AM05 run on Ta2NbC3 (space group Immm) finished: N(E) within ~0.2 eV of E_F = 0.321 states/eV per atom
PBE+D3(BJ) run on monoclinic SnNbS2Se2 (space group #8), shear strain of +5.4% between the [010] and [100] directions finished: N(E) within ~0.2 eV of E_F = 0.355 states/eV per atom, E_strained − E_unstrained = 4.107 meV per atom, shearing stress (τ) = 1.260 GPa